First-principles data

## 15R-SiC, -0.75% (0001) biaxial strain
GFN1-xTB (tight binding) results
CBM effective mass: 0.55 m0
expt.: unstrained SiC (15R, R3m): electron mass = 1 m_e

## HfP₂S₆ (space group Fdd2, orthorhombic), (001) biaxial strain, ε∥ = +1%, ε⊥ = 0
PBEsol results
CBM effective mass: 1.61 m0

## KCaCl₃ (space group Pm3̄m, cubic)
optB88-vdW results
CBM effective mass: 0.45 m0

## Hf₂TiSnS₈, 2D slab, +0.5% in-plane uniaxial strain perpendicular to the shortest lattice vector
PBE results
CBM effective mass: 0.36 m0

## MgCd3Sn4O8 (space group P3m1)
PBEsol results
CBM effective mass: 0.70 m0

## In4SeS3 (space group Pm)
LDA results
CBM effective mass: 0.22 m0

## CdZnSiO4 (space group Imma)
LDA results
CBM effective mass: 0.26 m0

## GaB₃P₄ (space group P4̄3m, cubic)
revPBE+D3(BJ) results
CBM effective mass: 0.22 m0

## Ag2AlGaS4 (space group I-4)
PBE results
CBM effective mass: 0.18 m0

## ScAgBr₄ (space group P2/m, monoclinic), -2.4% [001] uniaxial strain
GLLB-SC results
remark: doubtful
CBM effective mass: 1.54 m0

## MnTiO₃ (space group R3c, rhombohedral), 4 GPa
BLYP results
remark: doubtful
CBM effective mass: 2.28 m0

## Mn₂P₂O₇ (space group P2₁/c, monoclinic), -1.6% (001) biaxial strain
LDA results
remark: not the ground state
CBM effective mass: 2.92 m0

## Te2MoO9 (space group Cmmm)
MS2 results
CBM effective mass: 0.36 m0

## Sn4S5Se3 (space group Cm), -3% biaxial strain in the (001) plane
LDA results
remark: doubtful: the gap is so narrow that the bands may be inverted
CBM effective mass: 0.35 m0

## ordered InCl₀.₅I₀.₅ (space group Amm2, orthorhombic), +1.2% (001) biaxial strain
LDA (VWN) results
CBM effective mass: 0.26 m0

## Lu₂SSe₂ (space group P6̄m2, hexagonal)
PBE results
CBM effective mass: 1.08 m0

## Li₄ScNbN₄ (space group P2/m, monoclinic)
PBEsol results
CBM effective mass: 0.57 m0

## ordered Mg₀.₇₅Zn₀.₂₅Te (space group P4̄3m, cubic)
PBE results
CBM effective mass: 0.16 m0

## MoSeS (space group P3̄m1, trigonal)
GFN1-xTB (tight binding) results
remark: doubtful: it relaxed to a cell whose proportions differ from the given one's by over 8%
CBM effective mass: 0.79 m0

## perovskite YGaO₃
LDA results
CBM effective mass: 0.47 m0

## Li₂TaNbO₆ (space group R3̄, rhombohedral), (0001) biaxial strain, ε∥ = +4.5%, ε⊥ = 0
PBE results
remark: doubtful
CBM effective mass: 0.57 m0

## Al₂TaNbO₈ (space group Pnc2, orthorhombic), -0.75% (100) biaxial strain
r²SCAN results
remark: doubtful
CBM effective mass: 1.36 m0

## Li₂SnF₆ (space group P3̄1m, trigonal), +0.5% [112̄0] uniaxial strain
PW91 results
CBM effective mass: 0.83 m0

## scheelite-type NaReO₄, +1.2% (001) biaxial strain
r2SCAN+rVV10 results
CBM effective mass: 3.59 m0

## CsPt₂Te₃ (space group R3̄m, rhombohedral)
BLYP results
CBM effective mass: 0.32 m0

## ordered Mg₀.₂Zn₀.₈S (space group R3m, rhombohedral)
PBE+D3(BJ) results
CBM effective mass: 0.18 m0

## MoS₂, 2D slab, under an in-plane biaxial strain of +2.4%
PBE results
CBM effective mass: 0.40 m0

## Li₅BiO (space group F4̄3m, cubic), 4 GPa
PBE+D3(BJ) results
CBM effective mass: 0.07 m0

## RbKNb₂O₆ (space group P4/mmm, tetragonal), -0.8% [001] uniaxial strain
PBE results
CBM effective mass: 0.37 m0

## LaLuSc₂O₆ (space group P4/mmm, tetragonal)
PBEsol results
CBM effective mass: 0.59 m0

## CuTeMoO₆, 2D slab
PBEsol results
CBM effective mass: 3.08 m0

## Ba₂SrTi₃O₉ (space group Cmmm, orthorhombic), +1.6% [100] uniaxial strain
r²SCAN results
remark: doubtful: the result may have an error that comes from the set-up or the analysis
CBM effective mass: 0.64 m0